HISS gives V_O with 2 N substituting for 2 adjacent O, near the amorphous HfO$_{2}$/amorphous In$_{2}$O$_{3}$ interface (0.6 Å into the a-In$_{2}$O$_{3}$ from interface 1) (remark: one site in one model; one charge is only metastable; the glass itself may hold the carrier; includes a wider rearrangement of the stack; an unsure charge correction; the same calculation in HSE06 missed its lab check) a +2/+1 CTL referenced to the VBM of amorphous In$_{2}$O$_{3}$ of 3.04 eV and a +2/0 CTL referenced to the VBM of amorphous In$_{2}$O$_{3}$ of 3.22 eV.